Calculated properties

We ran PET-OMAD-S (machine-learned potential) on ordered GaP0.8Sb0.2 (I-4m2) and found that its volume per atom is 21.6 Å^3/atom.
When Na4O5Te (P-1) (at 4 GPa) is calculated with DFT (PBE), the effective mass of electrons is 0.45 m_0.
When Si2CGe (Pmn21) is calculated with PET-MAD-S 1.6 (machine-learned potential), the volume per atom is 14.7 Å^3/atom.
When B2 MnNi (Pm-3m) is calculated with PET-OMat-S (machine-learned potential), the G_VRH is 49.28 GPa, the VRH Young's modulus is 134.2 GPa, the C11 is 184.1 GPa, the C12 is 151.1 GPa, the C44 is 98.37 GPa and the Poisson's ratio (Voigt–Reuss–Hill average) is 0.362.
When B2 GaNi (-2% biaxial strain in the (110) plane) is calculated with vdW-DF2, the D(E) averaged from about 0.2 eV below to about 0.2 eV above E_F is 0.525 states/eV per atom, the ⟨v_F⟩ is 6.087 10⁵ m/s, the strain energy is 5.295 meV/atom and the average in-plane stress (tensile positive) is -2.446 GPa.
We ran PBE+U on La5Os3CoO16 (P-1) and found that its magnetization M is 0.00 μB per atom.
When BaGe2HfIn (Cmmm) is calculated with DFT (PBE), the calculated E_gap is 0.00 eV.
When Cd2SeTe (R3m) is calculated with DFT (LDA), the formation energy is -0.43 eV/atom.
When InAl5P6 (P3m1) is calculated with DFT (r2SCAN), the directionally averaged hole effective mass (harmonic mean) is 0.413 m_0.
When ZnSiO3 (Ibam) (started as Ibam) is calculated with HSE06@PBE, the calculated direct gap E_g,dir is 5.595 eV.
We ran rSCAN on O7ScSi2Y (C2) and found that its volume per atom is 12.1 Å^3/atom.
When MnCoPtNi (Pmmm) (+1.5% biaxial strain in the (001) plane) is calculated with DFT (LDA), the D(E) averaged from about 0.2 eV below to about 0.2 eV above E_F is 1.247 states/eV per atom, the ⟨v_F⟩ is 2.491 10⁵ m/s, the electron spin polarization in an energy window around E_F is 30.92 % and the largest local magnetic moment (spin contribution) is 2.697 μB.
We ran GLLB-SC on HfLi8O6 (R-3) (-1% biaxial strain in the (0001) plane) and found that its directionally averaged hole effective mass (harmonic mean) is 1.825 m_0.
When H4PbSn (P4/nmm) is calculated with r²SCAN+rVV10, the volumetric mass density is 6.926 g/cc, the average nearest-neighbor distance ⟨d_NN⟩ is 2.111 Å, the a-axis length is 4.163 Å, the c-axis length is 9.131 Å and the average distance from the H site to its first coordination shell is 2.506 Å.
When ordered Hf0.5Ti1.5N (Pmn2_1) (+2.4% biaxial strain in the (001) plane) is calculated with PET-OMAD-S (machine-learned potential), the strain energy is 11.12 meV/atom and the average in-plane stress (tensile positive) is 6.353 GPa.
We ran PBE+D3(BJ) on Cd7HgS6Te2 (P3m1) and found that its volume per atom is 27.0 Å^3/atom.